1. Cu6Zn5Ge in P2/m: DFT-PBEsol E_form -0.07 eV atom⁻¹